First-principles data

zinc-blende GaAs in F-43m, Cr on Ga's site, charge 0, spin 3/2, about C3v symmetry, nucleus: As with 4 Ga at 2.45 to 2.46 Å, 6.18 Å from the atom with the most spin, mean of 6 alike by PBEsol on HSE06 geometries (remark: the isotropic part lacks core polarization; in a test radical the isotropic part was over 25% off the all-electron value) -> ⁷⁵As isotropic hyperfine coupling constant a<sub>iso</sub> 1.01 MHz, axial hyperfine interaction parameter b for ⁷⁵As (where A∥ = a + 2b) -1.90 MHz